First-principles data

HSE06 on r2SCAN+rVV10 geometries predicts that Er-doped tetragonal (P42/nmc) Hf0.5Zr0.5O2 with Er on 6.25% of cation sites and compensating vacancies on 1.56% of O sites (cell and ions relaxed to zero stress, single Hf15Zr15Er2O63 SQS cell) (remark: not checked against measurements; 4f levels left out) has an offset of the highest occupied level from that of the polar Pca2_1 phase, aligned at the anions of -0.10 eV and a CBM position referenced to the CBM of the polar Pca21 phase, using anion alignment of 0.80 eV. rev-vdW-DF2 gives an ordered monolayer of the silanetriol C8H20O3Si (O-H* + R-Si(OH)3 → O-Si(OH)2R* + H2O, R = octyl) on β-Si3N4(0001) (6.0 OH/nm², 6.0 NH/nm²) (surface density 2 molecules per nm², 1 in each cell) (remark: this kind of calculation missed its lab check; such tilts were far too large; the silanes aren't cross-linked) a tail tilt angle θ from the surface normal of 71 degrees. hybrid DFT (HSE06) gives interstitial P in zinc-blende GaP [F-43m] (in its lowest form at each charge) (remark: not checked against measurements) a lowest principal value of the elastic dipole tensor for q = -1, EF = E_VBM (positive = expansive) of 7.7 eV, a middle of the three eigenvalues of the elastic dipole P, charge state q = -1, Fermi level pinned at the VBM, P > 0 for expansion of 10.9 eV and a most positive principal value of the elastic dipole tensor for charge state -1, Fermi level pinned at the VBM (positive for an expansive defect) of 17.5 eV. PBE0-D3(BJ)//ωB97X-D3(BJ) gives the gas-phase silylation Rh(CH2CHCHCH2)Cp + SiH4 → Rh(CH2CHCHCH2)(SiH3) + CpH (remark: not checked against measurements; the saddle lies below the separated products; part of the path wasn't followed, so the barrier may be higher; a far lower saddle may exist) a ΔH‡(298 K) relative to separated reactants on the singlet surface of 106.6 kJ mol⁻¹. DFT (r2SCAN) predicts that a free-standing 0.43 nm diameter [100] nanowire of Ru2Si [Pnma] (6 atoms per repeat, as Ru4Si2) (remark: magnetic here, unlike the bulk, perhaps spuriously) has a mean change in bond length after relaxation, relative to the as-cut structure of -4.2 % and a max. NW cross-sectional width (nucleus to nucleus) of 2.4 Å. optB88-vdW//rev-vdW-DF2 gives the reaction HCl* + O* → OH* + Cl* on Al-terminated θ-CuAl2(001) precovered with 13.7 O per nm² (1.46 nm² cell) (remark: the same calculation in rev-vdW-DF2 missed its lab check on clean surfaces' barriers; the surface itself rearranges; the layer rearranges into a lower form than its reference; the layer has a lower arrangement that the search missed; the layer rearranges into a higher form than its reference, and a lower one may exist; may include a further rebuilding of the surface; the path may rise further; only an estimate, as no saddle converged) a reverse barrier height, Eb,rev, from products at infinite separation on the surface of 2.78 eV. RPBE at r2SCAN's lattice predicts that S on Si's site next to interstitial O in diamond cubic Si [Fd-3m] (charge 0, Cs symmetry, local vibrational mode: the 2nd highest of 2, mostly of atoms other than the defect's O and S) has an ω_harm (64-site cell, 1 k-point) of 518 1/cm. PBE0-D3(BJ)//ωB97X-D3(BJ) gives the gas-phase oxidative addition MoI4 + SiH4 → MoH(SiH3)I4 (remark: the same calculation in ωB97M-V missed its lab check on activation energies; part of the path wasn't followed, so the barrier may be higher) a singlet TS enthalpy at 298 K with respect to the isolated reactants of 139.0 kJ mol⁻¹. hybrid DFT (HSE06) gives Co substituting for Si in zincblende Si0.5Ge0.5 [F-43m, cubic] (alloy with ordered site occupancy, spin-only moment 1 μ_B at charge state 0, 2 μ_B at charge state -1) (remark: may be a broken-symmetry spin state; the carrier changes its orbital on the way; from an extrapolated curve; such barriers missed their lab check, and real ones can be far lower) a classical e⁻ capture barrier (CCD curve crossing, q_initial = 0) of 1.63 eV. DFT (r2SCAN) predicts that the Σ19 (331)[1-10] symmetric tilt grain boundary in fcc Al (remark: this method missed its lab check) has a grain boundary energy per unit area of 0.6 J m-2 and an excess volume divided by interface area, δV of 0.47 Å. DFT (r2SCAN) predicts that an O atom (bonded to 2 In and 1 Ga; 3.40 Å from the defect) at interstitial H (charge -1; as H on metal; nearest metals In at 1.8 Å, In at 2.1 Å, Ga at 3.3 Å, Zn at 3.4 Å and In at 3.6 Å) in amorphous In-Ga-Zn oxide (In:Ga:Zn = 2:2:1) (remark: not checked against measurements; a learned potential made the glass; usually not the lowest form at this charge; without the cell's charged background, about 0.2 eV higher per unit of positive charge; with the core hole its sign may differ) has an O 1s XPS binding energy shift (initial-state approximation) referenced to the mean of all O sites in the defect-free film of -0.25 eV and an initial-state oxygen 1s core-electron binding energy minus that of the same atom without the defect of -0.02 eV. rev-vdW-DF2 gives C2H2(ads) → 2 CH(ads) on NiSi2(111) with Si termination (remark: not checked against measurements) a reaction energy at infinite separation of the adsorbed species of 1.15 eV.